First-principles data

- MgCd5 (space group P-62m): PBE (remark: doubtful: it includes the strain energy of another functional's geometry) ΔE_mix vs. P63/mmc Cd and P63/mmc Mg -40.61 meV/atom